{"compound": "Lu2Hf2O7", "space_group": "C2/m", "system": "lattice parameters set to La2Hf2O7 values", "method": "MACE-MPA-0 (machine-learned potential)", "minimum optical phonon frequency ω_min at the Γ point (imaginary modes negative) [cm^-1]": 37.76}